Calculated properties

- orthorhombic SiSe2 (Ibam), -3% equibiaxial strain in (001): MACE-MPA-0+D3(BJ) (machine-learned potential) total energy per atom referenced to zero strain 5.464 meV per atom, average in-plane stress (tensile positive) -1.032 GPa
- BaSiO3 (P212121), (001)-plane biaxial strain: +2.4%, cell clamped out of plane: rigid-ion Morse (force field) total energy per atom referenced to zero strain 6.665 meV per atom, average in-plane stress (tensile positive) 2.526 GPa
- infinite-layer SrCuO2, +0.75% strain applied along the [001] axis: CHGNet 0.3.0 (machine-learned potential) total energy per atom referenced to zero strain 0.276 meV per atom, uniaxial stress (tension positive) 0.882 GPa
- Ge2N2O (Cmc21), uniaxial ε_[100] = +1.5%, ε_⊥ = 0: DFT (r2SCAN) total energy per atom referenced to zero strain 1.441 meV per atom, uniaxial stress (tension positive) 2.712 GPa
- ordered CdS0.25Se0.5Te0.25 (P-4m2), +1% strain applied along the [001] axis: PET-OMAD-S+D3(BJ) (machine-learned potential) total energy per atom referenced to zero strain 0.182 meV per atom, uniaxial stress (tension positive) 0.217 GPa
- Fe5Co2Ni5 (C2/m), +1.12% shear strain between [010] and [001]: EAM (force field) total energy per atom referenced to zero strain 0.446 meV per atom, τ_shear 1.131 GPa
- wurtzite ZnS, +1.5% equibiaxial strain in (11-20): CHGNet 0.3.0 (machine-learned potential) total energy per atom referenced to zero strain 3.283 meV per atom, average in-plane stress (tensile positive) 1.746 GPa
- vacancy-ordered double perovskite Rb2SeBr6 (Fm-3m), +1.2% uniaxial strain along [111]: SevenNet-l3i5 (machine-learned potential) total energy per atom referenced to zero strain 0.208 meV per atom, uniaxial stress (tension positive) 0.155 GPa
- Al8N4AsP3 (Cm), +2.25% strain applied along the [010] axis: DFT (PBEsol) total energy per atom referenced to zero strain 3.771 meV per atom, uniaxial stress (tension positive) 3.783 GPa
- scheelite-type CaMoO4 (I41/a), +6.75% [110]/[001] shear strain: vdW-DF2 total energy per atom referenced to zero strain 6.713 meV per atom, τ_shear 2.259 GPa
- CaGe4O9 (C2), +1% biaxial strain in the (010) plane, other dimensions held: DFT (PBEsol) total energy per atom referenced to zero strain 1.846 meV per atom, average in-plane stress (tensile positive) 2.893 GPa
- Pb4STe3 (R-3m), +3% biaxial strain in the (0001) plane, other dimensions held: GFN1-xTB (tight binding) total energy per atom referenced to zero strain 32.09 meV per atom, average in-plane stress (tensile positive) 5.729 GPa
- Ti2MnIr2PdAl2 (P-4m2), +2.4% biaxial strain in the (001) plane: MACE-MPA-0 (machine-learned potential) total energy per atom referenced to zero strain 4.266 meV per atom, average in-plane stress (tensile positive) 2.010 GPa
- Rb2SiSb2 (Ibam), (010)-plane biaxial strain: +1%, cell clamped out of plane: DFT (r2SCAN) total energy per atom referenced to zero strain 1.162 meV per atom, average in-plane stress (tensile positive) 0.462 GPa
- PbGe2Si5 (Pmm2), +2.4% uniaxial strain along [001], other dimensions held: PET-OMAD-S (machine-learned potential) total energy per atom referenced to zero strain 4.142 meV per atom, uniaxial stress (tension positive) 2.441 GPa
- TaTiCo3Cu (R3m), +2.4% uniaxial strain along [0001], other dimensions held: MACE-MPA-0 (machine-learned potential) total energy per atom referenced to zero strain 6.594 meV per atom, uniaxial stress (tension positive) 6.729 GPa